First-principles data

A C atom (in C5H7O2; bonded to O and 2 C; one of 2 alike) of reacted acetylacetone (enol) (split into C5H7O2 (on In) and H (on O)) on uncovered (111) face of In2O3 in its bixbyite form (areal coverage of 0.56 per square nanometer) was studied in HSE06 ΔSCF on r2SCAN+rVV10 geometries (remark: not checked against measurements; other products may be lower; less sure, as electrons probably drifted into a level that the hole pulls down), where its core-level C 1s binding-energy shift (relative to C bonded to O and 2 C in gaseous Hacac, C-O 1.25 Å, C-C 1.43 to 1.50 Å) equals -0.57 eV.
Within r2SCAN ΔSCF on r2SCAN+rVV10 geometries, a C atom (in C6H16NSi; bonded to H, 2 C and N; one of 2 alike) of reacted SiH3(NiPr2) (split into C6H16NSi (on Al and N) and H (on Al)) on bare, unpassivated (10-10) AlN (areal coverage of 1.08 per square nanometer) (remark: not checked against measurements; other products may be lower) is found to have a core-level C 1s binding-energy shift (relative to C bonded to H, N and 2 C in gaseous SiH3(NiPr2)) of 0.27 eV, an initial-state part of the C 1s shift (relative to C bonded to H, N and 2 C in gaseous SiH3(NiPr2)) of 1.52 eV and a final-state (screening) part of the C 1s shift (relative to C bonded to H, N and 2 C in gaseous SiH3(NiPr2)) of -1.25 eV.